* Cd5S4Se [Cm], +4.5% uniaxial strain along [010], other dimensions held: PBEsol lowest ω_opt(Γ) (< 0 if imaginary) 44.37 cm⁻¹
* Mg3Zn5S5Te3 [P3m1]: PET-OMat-S (machine-learned potential) formation energy -0.82 eV atom⁻¹
* TiZrSe3Te [P3m1]: OFR2 electronic density of states near the Fermi level (within about 0.2 eV) 0.235 states/eV per atom
* SnHf4PN2 [P-6m2]: HISS volume 15.5 Å³/atom